Calculations on HfZr2Rh (Cmcm) with r2SCAN yield a resistivity times mean free path along worst axis of 16.7 ×10⁻¹⁶ Ω m².
Calculations on PrTl (#221) with r2SCAN yield an electrons per atom (filled shells, Pr 5d) of 2.2, a band centre from the Fermi level (filled shells, Pr 5d) of -1.67 eV, an electrons per atom (filled shells, Tl 6s) of 1.4, a band centre from the Fermi level (filled shells, Tl 6s) of -6.70 eV, an electrons per atom (filled shells, Tl 6p) of 2.0 and a band centre from the Fermi level (filled shells, Tl 6p) of -1.52 eV.
With r²SCAN+U, we obtain for SrMg30NiO32 (#123) a nearest neighbours (Mg–O) of 1.95 Å, a nearest neighbours (Ni–O) of 2.10 Å and a nearest neighbours (Sr–O) of 2.30 Å.
With r2SCAN, we obtain for La2PdO4 (#64) a field gradient Vzz (La) of 9.16 ×10²¹ V/m², a field gradient's asymmetry (La) of 0.24, a quadrupole coupling size (La) of 45.6 MHz and a highest NQR line (La) of 9.72 MHz.
Calculations on Mn3Al5 (#139) with r2SCAN yield a bulk modulus of 98 GPa.
With r2SCAN, we obtain for TiNiH3 (#63) a nearest neighbours (Ni–H) of 1.61 Å and a nearest neighbours (Ti–H) of 1.98 Å.
Calculations on BaPd4Au8 (#139) with r2SCAN yield an interband ε2 (0.5 eV) of 81, an interband ε2 (0.75 eV) of 50, an interband ε2 (1 eV) of 30, an interband ε2 (1.25 eV) of 22, an interband ε2 (1.5 eV) of 19 and an interband ε2 (2 eV) of 13.
Calculations on BaSrMgRh (#160) with r²SCAN+rVV10 yield a formation energy of -0.17 eV per atom.
With r2SCAN, we obtain for IrO(PO4) (#15) a sizes of spin moments (with spin-orbit coupling, Ir) of 0.36 μB and a net spin moment (with spin-orbit coupling) of 0.95 μB per formula unit.
With r2SCAN, we obtain for NbPd9Sb2 (#123) a mean interband ε2 from 800 to 2500 nm of 43.
With r²SCAN+rVV10, we obtain for Bi2SnTe4 (#166) an electrons per atom (filled shells, Bi 6s) of 2.0, a band centre from the valence band top (filled shells, Bi 6s) of -11.00 eV, an electrons per atom (filled shells, Bi 6p) of 2.6, an electrons per atom (filled shells, Sn 5s) of 1.9, a band centre from the valence band top (filled shells, Sn 5s) of -6.00 eV and an electrons per atom (filled shells, Sn 5p) of 1.9.
Calculations on Y2HgI2 (#166) with HSE06 yield a computed band gap with spin-orbit coupling of 0.00 eV.